Simulation summary

DFT-PBEsol gives Al2Mn2Si [P-3m1] (remark: without LO-TO splitting) a highest zone-center phonon frequency of 401 cm-1.
PET-OMat-S (machine-learned potential) predicts that Li3GdSb2 [P-3m1] (remark: without LO-TO splitting) has a highest zone-center phonon frequency of 383 cm-1.
DFT-PBEsol predicts that CaI2O2Sr2 [C2/m] (remark: without LO-TO splitting) has a highest zone-center phonon frequency of 468 cm-1.
MACE-MPA-0 (machine-learned potential) predicts that CoGaGe [P4/nmm] (remark: without LO-TO splitting) has a highest zone-center phonon frequency of 238 cm-1.
EAM (force field) predicts that CoCu3Ni4 [P4/mmm] (remark: without LO-TO splitting) has a highest zone-center phonon frequency of 308 cm-1.
DFT (LDA) predicts that AlAsHNa [P63mc] (remark: without LO-TO splitting) has a highest zone-center phonon frequency of 1626 cm-1.
SevenNet-0 (machine-learned potential) predicts that CaAgAsS4 [I-4] (remark: without LO-TO splitting) has a highest zone-center phonon frequency of 380 cm-1.
PET-OMat-S (machine-learned potential) gives ordered Mn2FeIn0.5Ga0.5 [Pmmm] (remark: without LO-TO splitting) a highest zone-center phonon frequency of 290 cm-1.
DFT-PBEsol predicts that ScNbO4 [I41/amd] (remark: without LO-TO splitting) has a highest zone-center phonon frequency of 921 cm-1.
EAM (force field) gives Co5Pt2PdNi2 [P4/mmm] (remark: without LO-TO splitting) a highest zone-center phonon frequency of 291 cm-1.
DFT-PBEsol gives ordered Cd0.5Zn0.5S [P-4m2] (-1.6% biaxial strain in the (110) plane) (remark: without LO-TO splitting) a highest zone-center phonon frequency of 316 cm-1.
hybrid DFT (HSE06) predicts that CoCu2Nb [P4/mmm] (remark: without LO-TO splitting) has a highest zone-center phonon frequency of 246 cm-1.